Simulation summary

Calculations on the (010) surface plane of orthorhombic titanium monosilicide (Cmmm, No. 65) (10.5 Å thick film) with WC (remark: doubtful: it includes the strain energy of another functional's geometry) yield a surface formation energy of 1.36 J/m^2.
Calculations on the (001) surface plane of α-sodium trioxovanadate(V) (C2/c, No. 15) (5.5 Å thick film) with PBEsol+U (remark: doubtful: it includes the strain energy of another functional's geometry) yield a surface formation energy of 0.44 J/m^2.
Calculations on the (001) surface plane of monoclinic Ni3Sn2Sb2 (C2/m, No. 12) (15.1 Å thick film) with DFT (LDA) yield a surface formation energy of 0.91 J/m^2.
With DFT-PBEsol, we obtain for the (010) surface plane of monoclinic V2TaMoC4 (C2/m, No. 12) (7.5 Å thick film) a surface formation energy of 3.30 J/m^2.
Calculations on the (001) surface plane of FeSi-type osmium monosilicide (P2_13, No. 198) (4.8 Å thick film) with DFT-PBEsol (remark: doubtful: it includes the strain energy of another functional's geometry) yield a surface formation energy of 2.75 J/m^2.
Calculations on the (11-20) surface plane of trigonal Hg2SSe (P3m1, No. 156) (6.4 Å thick film) with DFT (LDA) (remark: doubtful: it includes the strain energy of another functional's geometry) yield a surface formation energy of 0.29 J/m^2.
With DFT-PBE, we obtain for the (111) surface plane of L12 Ag3Au (Pm-3m, No. 221) (9.6 Å thick film) a surface formation energy of 0.75 J/m^2.
Calculations on the (11-20) surface of Al5PAs4 (R3m) (6.0 Å film) with PET-OMat-S (machine-learned potential) yield a surface formation energy of 0.77 J/m^2.
With DFT (LDA), we obtain for the (100) surface of LiBeAs (P4/nmm) (9.4 Å film) (remark: doubtful: it includes the strain energy of another functional's geometry) a surface formation energy of 0.77 J/m^2.
Calculations on the (110) surface plane of orthorhombic SnSSe (Imma, No. 74) (10.6 Å thick film) with DFT (LDA) (remark: doubtful: it includes the strain energy of another functional's geometry) yield a surface formation energy of 0.42 J/m^2.
Calculations on the (11-20) surface of WMo6 (R-3) (5.9 Å film) with SevenNet-0 (machine-learned potential) yield a surface formation energy of 2.81 J/m^2.
With DFT-PBE, we obtain for the (001) surface plane of bcc elemental iron (Im-3m, No. 229) (10.1 Å thick film) (remark: doubtful: it includes the strain energy of another functional's geometry) a surface formation energy of 2.51 J/m^2. As measured, Fe (α (bcc), Im-3m) has a mean surface energy of 2.2 J/m².
With DFT-PBE, we obtain for the (11-20) surface plane of trigonal MnCdPI (P3m1, No. 156) (5.9 Å thick film) (remark: doubtful: the cells may differ in a second way, such as a distortion that only some of them made, so their differences needn't come from the stated change) a surface formation energy of 0.12 J/m^2.
With DFT-PBEsol, we obtain for the (100) surface plane of orthorhombic Ni2InSb (Pmn2_1, No. 31) (3.8 Å thick film) a surface formation energy of 1.11 J/m^2.
With PET-OMAD-S+D3(BJ) (machine-learned potential), we obtain for the (110) surface of NbP (I41md) (8.3 Å film) a surface formation energy of 3.25 J/m^2.
Calculations on the (11-20) surface plane of trigonal InGaN2 (P3m1, No. 156) (10.1 Å thick film) with PET-OMat-S (machine-learned potential) yield a surface formation energy of 1.20 J/m^2.
Calculations on the (11-20) surface of NiAs-type MnSb (P63/mmc) (4.1 Å film) with DFT-PBE yield a surface formation energy of 0.69 J/m^2.
With DFT-PBE, we obtain for the (11-20) surface plane of trigonal In2GaSbAs2 (P3m1, No. 156) (8.8 Å thick film) a surface formation energy of 0.44 J/m^2.
Calculations on the (100) surface plane of orthorhombic magnesium orthostannate (Pbam, No. 55) (7.8 Å thick film) with DFT-PBEsol yield a surface formation energy of 1.66 J/m^2.
With SevenNet-0 (machine-learned potential), we obtain for the (11-20) surface plane of rhombohedral NaNCO (R3m, No. 160) (3.5 Å thick film) a surface formation energy of 0.15 J/m^2.
With CHGNet 0.3.0 (machine-learned potential), we obtain for the (11-20) surface plane of rhombohedral MgCdTe2 (R3m, No. 160) (7.0 Å thick film) a surface formation energy of 0.15 J/m^2.
Calculations on the (010) surface of M'-YTaO4 (P2/c) (16.3 Å film) with SevenNet-l3i5 (machine-learned potential) yield a surface formation energy of 0.59 J/m^2.
With DFT-PBE, we obtain for the (010) surface plane of orthorhombic zinc germanium dinitride (Pna2_1, No. 33) (9.7 Å thick film) a surface formation energy of 1.55 J/m^2.
With DFT-PBE, we obtain for the (110) surface plane of cubic LiAgTe (F-43m, No. 216) (4.6 Å thick film) (remark: doubtful: it includes the strain energy of another functional's geometry) a surface formation energy of 0.19 J/m^2.